Calculated properties

* V_O+H complex in a-GaZnO with Ga:Zn = 2:1, mean value over the sites: HISS (remark: a learned potential made the glass; not checked against measurements; leaves out levels buried in the valence band, so may be too shallow; some of its traps are shallow in r2SCAN, and may ionise in a larger cell) filled Kohn-Sham defect level relative to the conduction band minimum (charge -1) -2.37 eV
* V_O+H complex in a-GaZnO with Ga:Zn = 5:1, mean value over the sites: DD-PBE0 (remark: a learned potential made the glass; not checked against measurements; leaves out levels buried in the valence band, so may be too shallow) filled Kohn-Sham defect level relative to the conduction band minimum (charge -1) -3.11 eV